Computed values

Crystal	Symmetry	Case	Theory	Remark	Result
Mg$_4$Zn$_4$S$_5$Se$_3$	P3m1	Zn-site Cu (site 4 of 4), 1-in-12 replacement	DFT-PBEsol	-	ΔE$_{sub}$ 1.60 eV
Zn$_2$Al$_3$MnS$_8$	R$\bar{3}$m	-	DFT-PBEsol	-	DOS within ~0.4 eV of E$_F$ 0.241 states/eV per atom; spin polarization P close to the Fermi level -67.79 %; largest atomic spin magnetic moment 2.065 μ_B
Hf3TiSe4Te4	P3m1	Ta substituting for Hf (next to 3 Se and 3 Te), 1 in 9	DFT (LDA)	doubtful: it includes the strain energy of another functional's geometry	ΔE$_{sub}$ 1.61 eV
NiCu	-	slab model of the (001) surface, around 12 angstroms thick, outermost copper swapped out for ruthenium	mBEEF	doubtful	work function φ 4.96 eV
Sc$_6$PtP$_2$Se$_3$	P$\bar{1}$	neutral Pt-on-P antisite defect, relative to the pure elements, supercell of 36 atoms	optPBE-vdW	doubtful: it includes the strain energy of another functional's geometry	energy of formation 1.35 eV
SnGe$_4$O$_9$	C2	neutral interstitial Cu, 28-atom supercell	DFT-r2SCAN	-	largest displacement of a host atom 0.204 Å
Ba$_2$Al	I4/mmm	neutral Ba interstitial, in the aluminum-rich limit, using a cell of 27 atoms	PET-OMat-S (machine-learned potential)	-	energy of formation 2.57 eV
NbMoPt$_4$	Pmmm	(110) slab, 9.1 Å thick	WC	-	DOS within ~0.2 eV of E$_F$ 0.827 states/eV per atom